Simulation summary

| Formula | Symmetry | Method | Result |
|---|---|---|---|
| Cu2MnCr3O8 | R-3m | r2SCAN+U | ρλ figure of merit along the worst transport axis 279 ×10⁻¹⁶ Ω m²; current spin polarization 100 % |
| Mg2InSn2 | P4/mbm | r2SCAN | ρλ figure of merit along the worst transport axis 22.5 ×10⁻¹⁶ Ω m² |
| ErMn2Si2 | I4/mmm | r2SCAN | ρλ figure of merit along the worst transport axis 19.6 ×10⁻¹⁶ Ω m² |
| Zr3FeSi3 | C2/m | r2SCAN | ρλ figure of merit along the worst transport axis 41.6 ×10⁻¹⁶ Ω m² |
| NbVRh2 | P4/mmm | r2SCAN | ρλ figure of merit along the worst transport axis 10.5 ×10⁻¹⁶ Ω m² |
| LuCuAs2 | P4/nmm | r2SCAN | ρλ figure of merit along the worst transport axis 217 ×10⁻¹⁶ Ω m² |
| La2Ni3 | Cmce | r2SCAN | ρλ figure of merit along the worst transport axis 18.0 ×10⁻¹⁶ Ω m² |
| Ca3NiZn2 | Pnma | r2SCAN | ρλ figure of merit along the worst transport axis 30.5 ×10⁻¹⁶ Ω m² |